reaction SnH₃(g) → SnH₂(g) + H(g) by PBE0-D3(BJ)//ωB97X-D3(BJ) (remark: not checked against measurements) -> bond dissociation energy (BDE) at 0 K 2.03 eV
the gas-phase dissociation ZnMe(SH) → ZnMe + SH by ωB97M-V//ωB97X-D3(BJ) (remark: not checked against measurements) -> bond dissociation energy (BDE) at 0 K 3.72 eV
gas-phase dissociation TaCl4(dmp) → TaCl4 + dmp, dmp: 3-dimethylaminopropyl by PBE0-D3(BJ)//ωB97X-D3(BJ) (remark: not checked against measurements) -> bond dissociation energy (BDE) at 0 K 3.12 eV
reaction AlCl₃(CO)(g) → AlCl₂(CO)(g) + Cl(g) by ωB97M-V//ωB97X-D3(BJ) (remark: not checked against measurements) -> bond dissociation energy (BDE) at 0 K 5.10 eV